First-principles data

We ran rev-vdW-DF2 on the reaction TiF4* → TiF3* + F* on Al-terminated γ-TiAl(110) precovered with 6.6 C2H5 per nm² (1.37 nm² surface supercell) (remark: this method missed its lab check on clean surfaces' barriers; the surface itself rearranges; the layer rearranges into a higher form than its reference, and a lower one may exist; may include a further rebuilding of the surface) and found that its activation energy from the adsorbed reactant is 0.18 eV and its transition-state energy relative to that on the clean surface, both referenced to the gas phase is 1.50 eV.